Calculated properties

formula & space group & system & functional & result \\
\hline
monoclinic S5Te3V2W2 & Pm, #6 & - & rev-vdW-DF2 & volume 21 Å³ per atom \\
orthorhombic Si2TaZr3(110) slab & Fmm2, #42 & 9.0 Å thick layer & DFT-HSE06 & density of states within about 0.2 eV of the Fermi level 0.632 states/eV per atom \\